First-principles data

Calculations on the lead gallium tantalum nitride Pb2GaTaN4 (P4mm) (external pressure of 9 GPa) with CHGNet 0.3.0 (machine-learned potential) yield an atomic volume of 14.2 A^3/atom. Calculations on NiAs-type PdBi (lattice fixed to that of PdTe) with DFT-PBEsol yield a ⟨d_NN⟩ of 2.781 Å and a ⟨d⟩ from the Bi site to its 6 NNs of 2.781 Å. Calculations on the lanthanum cadmium sulfide La2CdS4 (I-42d) with revPBE+D3(BJ) (remark: doubtful: it includes the strain energy of another functional's geometry) yield an E_form of -2.03 eV atom⁻¹. With PET-OMat-S (machine-learned potential), we obtain for WMo intermetallic (Cmmm) (uniaxial strain ∥ [001]: +0.8%) a total energy per atom referenced to zero strain of 0.980 meV per atom and a uniaxial tensile stress (negative in compression) of 2.501 GPa. Calculations on Ni2SSe (P-6m2) with DFT-PBEsol yield a lattice parameter a of 3.522 Å, a cell parameter along the c axis of 5.119 Å, a ρ_calc of 6.896 g/cc and a ⟨d_NN⟩ of 2.390 Å. With DFT-r2SCAN, we obtain for the tin silicide SnSi2 (I-4m2) (ε_biax = +1.6% in the (110) plane) a total energy per atom referenced to zero strain of 4.988 meV per atom and a mean in-plane normal stress in the tension-positive convention of 1.996 GPa. With DFT-PBE, we obtain for SnSi2Ge3 (I-4m2) (ε_biax = -1.5% in the (001) plane) (remark: without LO-TO splitting) a maximum zone-center phonon frequency (no LO-TO splitting) of 385 1/cm. With CHGNet 0.3.0 (machine-learned potential), we obtain for the strontium titanium cobalt oxide Sr2TiCoO6 (P4/mmm) a frequency of the lowest Γ-point optical mode (negative values denote imaginary frequencies) of -209.4 1/cm. Calculations on ScTaO4 (P-4m2) (on the lattice of AlTaO4) with DFT-r2SCAN (remark: doubtful) yield an electron band mass of 0.73 m₀. With DFT (LDA), we obtain for the chromium platinum arsenide CrPtAs (P-62m) a magnetization M of 1.06 μB per atom. Calculations on BaCaHfZrO6 (I-4) with DFT (LDA) (remark: doubtful: it includes the strain energy of another functional's geometry) yield an E_form of -3.72 eV atom⁻¹. Calculations on the yttrium scandium nitride YSc2N3 (C2/m) with DFT (LDA) yield an atomic volume of 12.0 A^3/atom. Calculations on the tungsten molybdenum rhenium selenide W2MoReSe8 (Pmm2) with rev-vdW-DF2 yield an electronic density of states near the Fermi level (within about 0.4 eV) of 0.227 states/eV per atom. With PBEsol0, we obtain for SnCSi2O8 (C2) (ε_biax = -2.25% in the (001) plane) a theoretical bandgap energy of 5.41 eV. Calculations on the hafnium titanium vanadium silicide HfTi2VSi4 (Pmm2) (external pressure of 2 GPa) with DFT-r2SCAN yield a lattice parameter a of 3.560 Å, a lattice constant b of 7.378 Å, a cell parameter along the c axis of 4.551 Å, a ρ_calc of 6.077 g/cc, a ⟨d_NN⟩ of 2.551 Å and a d_min(Ti–first shell) of 2.503 Å. Calculations on Sn2Ge3Si3 (P3m1) with DFT-PBEsol (remark: without LO-TO splitting) yield a maximum zone-center phonon frequency (no LO-TO splitting) of 401 1/cm. With WC, we obtain for cubic Ag2O (Pn-3m) a frequency of the lowest Γ-point optical mode (negative values denote imaginary frequencies) of 44.71 1/cm. With BLYP, we obtain for the hafnium titanium oxide HfTiO4 (P-4m2) an atomic volume of 11.2 A^3/atom. As measured, Ba2LaCu3O7 (La-123 structure, Pmmm) has a = 3.923, c = 11.782 Å (X-ray diffraction, on the paper's own axes). With DFT-PBEsol, we obtain for orthorhombic Ba2LaCu3O7 (ε_biax = +3% in the (001) plane) a lattice parameter a of 3.986 Å, a lattice constant b of 4.033 Å, a cell parameter along the c axis of 11.39 Å, a ρ_calc of 6.492 g/cc, a ⟨d_NN⟩ of 2.141 Å and a d_min(Cu–first shell) of 1.840 Å. With DFT-PBE, we obtain for the yttrium scandium oxide YScO3 (P6_3/mmc) (uniaxial strain ∥ [1-100]: +0.8%) an avg. transverse strain ε_T of -0.268 %. With PET-OMat-S (machine-learned potential), we obtain for TaCo2 intermetallic (Fd-3m) a bulk modulus K of 213 GPa. With DFT-PBE, we obtain for B2 LiBr (remark: doubtful: it includes the strain energy of another functional's geometry) an E − E_rocksalt of 271.4 meV per atom. With BLYP, we obtain for the zinc mercury telluride Zn5HgTe6 (P3m1) a harmonic mean of the directional hole effective masses of 0.222 m₀. Calculations on antiperovskite Co3SnC (ε_biax = +1.2% in the (001) plane) with WC yield a magnetization M of 0.32 μB per atom.